Simulation summary

| Formula | Space group | Case | Method | Remark | Energy of formation [eV] |
|---|---|---|---|---|---|
| monoclinic ordered Mg0.5Zn0.5O | Cm | V_{Zn} (q = 0) (site 2 of 3), 36-atom supercell, referenced to the pure elements | PBEsol | doubtful: it includes the strain energy of another functional's geometry | 5.84 |
| orthorhombic ordered Ga0.2Al0.8As | Imm2 | Al_{i} (q = 0), 30-atom supercell, referenced to the pure elements | PBEsol | - | 3.06 |
| rhombohedral ordered GaP0.25As0.75 | R3m | V_{P} (q = 0), 32-atom supercell, referenced to the pure elements | PBE | doubtful | 2.87 |
| orthorhombic ordered Ga0.75Al0.25As | Amm2 | As_{Ga} (q = 0) (site 1 of 2), 32-atom supercell, referenced to the pure elements | PBE | - | 1.91 |
| CaF2-type cobalt disilicide | - | Si_{Co} (q = 0), Si-rich limit, 24-atom supercell | PBEsol | doubtful: it includes the strain energy of another functional's geometry | 0.33 |
| tetragonal TiGeO4 | I41/a | V_{Ge} (q = 0), 24-atom supercell, referenced to the pure elements | PBEsol | - | 10.67 |
| monoclinic TaTi2SnSe8 | P2/m | V_{Se} (q = 0) (site 3 of 4), 24-atom supercell, referenced to the pure elements | PBE+D3(BJ) | - | 2.77 |
| monoclinic MgZn2S3 | Cm | V_{Zn} (q = 0) (site 1 of 4), 36-atom supercell, referenced to the pure elements | PBE | - | 4.36 |